cubic Si in Fd-3m, tantalum impurity on silicon site at an intrinsic (vacancy-type) Frank partial dislocation, Burgers vector 1/3⟨111⟩, line along ⟨110⟩, fault plane (111), core structure: 5/7 ring, with every atom fourfold, one defect per 15.4 Å of line; r2SCAN meta-GGA; distance from Ta to its nearest atom (at the core, charge 0): 2.46 Å; Löwdin charge of Ta (at the core, charge 0): 0.47 e; Hirshfeld moment of Ta (at the core, charge 0): 0.59 μB; distance of its best site from the core's centre (charge 0): 1.5 Å; excess Voronoi volume of its best site in the clean core (charge 0): 5.8 %